DFT results

Crystal & Space group & Case & Theory & Density of states within about 0.4 eV of the Fermi energy [states/eV per atom] \\
\hline
Ta$_3$BaO$_6$ & #8 & neutral missing O atom (VO), cell size N$_{atoms}$ = 30 & r2SCAN & 0.345 \\